Calculated properties

Compound & Case & Theory & Remark & Energy of the molecule beside the bond before it reacts (relative to the free gas and the empty glass) [eV] \\
\hline
Si-rich a-SiN:H with 13 at.% H (Si52N56H16 model) & reaction Si-Si + NH3 → Si-NH2 + H-Si of one molecule with one Si-Si bond, one bond selected for low TS energy, r = 2.6 Å, CN(attacked Si) = 2 N + 2 Si, CN(leaving Si) = 1 N + 3 Si, angles to the bond at the leaving atom 109°, 112° and 126° & r2SCAN on r2SCAN+rVV10 geometries & not checked against measurements; the glass is a bond-switching model & -0.33 \\
amorphous Al2SiO5 & reaction Si-O + H2 → Si-H + H-O of one molecule with one Si-O bond, at one 1.61 Å bond picked as typical, with the attacked Si bonded to 4 O, and the leaving O to 2 Si at an angle of 144° to the bond & PBE0-D3(BJ) on r2SCAN+rVV10 geometries & not checked against measurements; a learned potential made the glass; the search is unsure in glasses with a metal & -0.16 \\
B- and P-doped silica glass with B:P:Si = 3:2:14 (simulated as Si28B6P4O75) & reaction P=O + H2 → P(H)-OH of one molecule with one P=O bond, for a single 1.45 Å double bond picked because its product lies low, with 4 O on the attacked P and 1 P on the O of the double bond & PBE0-D3(BJ) on r2SCAN+rVV10 geometries & not checked against measurements; the glass is a bond-switching model & 0.33 \\
amorphous SiBCN with 8% H (modelled as Si28B24N54C8H10) & reaction B-N + CH3OH → B-OCH3 + H-N of one molecule with one B-N bond, at one 1.43 Å bond picked as typical, with the attacked B bonded to 2 N and 1 C, and the leaving N to 2 B and 1 Si at angles of 107° and 120° to the bond & PBE0-D3(BJ) on r2SCAN+rVV10 geometries & not checked against measurements; the glass is a bond-switching model; this glass's gap and easiest reactions may be those of defects & -0.90 \\
amorphous Si4O5N2 & reaction Si-N + H2 → Si-H + H-N of one molecule with one Si-N bond, at one 1.74 Å bond picked as typical, with the attacked Si bonded to 2 O and 2 N, and the leaving N to 3 Si at angles of 115° and 126° to the bond & r2SCAN+rVV10 & not checked against measurements; a learned potential made the glass & 0.01 \\
bond-switching model of amorphous SiO2 at normal density & reaction Si-O + HCl → Si-Cl + H-O of one molecule with one Si-O bond, one site chosen for a low-lying TS, d(Si–O) = 1.62 Å, ∠Si–O–Si = 122°, 4 O on the attacked Si, 2 Si on the leaving O & PBE0-D3(BJ) on r2SCAN+rVV10 geometries & not checked against measurements; the glass is a bond-switching model & -0.08 \\
amorphous Y2Si2O7 network & reaction Si-O + NH3 → Si-NH2 + H-O of one molecule with one Si-O bond, one typical bond, r(Si–O) = 1.64 Å, CN(attacked Si) = 4 O, CN(leaving O) = 2 Si + 1 Y, θ at O = 101°, 121° relative to the bond & r2SCAN on r2SCAN+rVV10 geometries & not checked against measurements; a learned potential made the glass; other bonds change too; the search is unsure in glasses with a metal; includes a lasting rearrangement of the glass & 2.47 \\
amorphous GeSe network & reaction Ge-Ge + H2 → Ge-H + H-Ge of one molecule with one Ge-Ge bond, at one 2.52 Å bond picked as typical, with the attacked Ge bonded to 4 Ge, and the leaving Ge to 2 Se and 2 Ge at angles of 85°, 114° and 120° to the bond & r2SCAN+rVV10 & not checked against measurements; a learned potential made the glass & 0.16 \\